Crystal  Symmetry  Case  Method  Bader atomic charge of iron in the transition-state configuration [e]  Local magnetic moment on Fe in the transition state [μB]  Transition-state relaxation volume [Å3]  Minimum Fe-Ti distance at the transition state [angstrom]  Minimum Fe-Si distance at the transition state [angstrom]
TiSi  Pnma  Fe migration by the interstitial mechanism, axes b < c < a  r2SCAN  -1.10  0  15.4  1.97  2.16